Calculated properties

| Formula | Symmetry | Theory | Result |
|---|---|---|---|
| Fe2Al | P-3m1, no. 164 | DFT-HSE06 | density of states within about 0.4 eV of the Fermi level 0.285 states/eV per atom; spin polarisation near the Fermi level -11.28 %; largest spin moment on one atom 2.884 μB |
| Pd2GeSi | Pmc21, no. 26 | DFT-PBEsol | formation energy -0.56 eV/atom |
| SrCa3S4 | P4/mmm | DFT-PBEsol | elastic Debye temperature 419.5 K |
| Mn3V2O8 | P-1, no. 2 | DFT-HSE06 | computed band gap 2.55 eV |